r²SCAN-L run on Ag₁₁Ba₃ in Immm finished: formation energy = -0.19 eV/atom
r2SCAN run on Sn₇Ge₁₆WO₄₈ in C2 finished: formation energy = -1.75 eV/atom
r²SCAN+rVV10 run on wolframite indium niobate finished: formation energy = -2.57 eV/atom
r2SCAN run on Ir₂YP in I4₁/amd finished: formation energy = -1.10 eV/atom
PBEsol run on Ni₂₁Hf₂B₆ in Fm3̄m finished: formation energy = -0.43 eV/atom
r2SCAN run on Zr₄PS₅ in F222 finished: formation energy = -1.73 eV/atom
HSE06 run on W₂CdCaO₈ in I4̄ finished: formation energy = -2.25 eV/atom
r2SCAN run on ZnTa₈ in I4/mmm finished: formation energy = 0.01 eV/atom
r²SCAN+rVV10 run on AlInSe₂ in I4/mcm finished: formation energy = -0.83 eV/atom
r2SCAN run on CoMn₂Ge₅ in P4̄n2 finished: formation energy = 0.07 eV/atom
r²SCAN+rVV10 run on Al₂InNaTe₄ in I422 finished: formation energy = -0.63 eV/atom
r²SCAN+rVV10 run on ZrGeTe4 in Cmc21 finished: formation energy = -0.60 eV/atom
r2SCAN run on Cs2TeO4 in Pnma finished: formation energy = -1.55 eV/atom
optB86b-vdW run on silicon monoselenide (SiSe) in Cmc2₁ finished: formation energy = -0.26 eV/atom
B3LYP run on W₈Ba₇RbO₃₂ in P1 finished: formation energy = -2.78 eV/atom
r²SCAN+U run on Fe₆ZnCdCa₈Si₁₆O₄₈ in C2 finished: formation energy = -2.93 eV/atom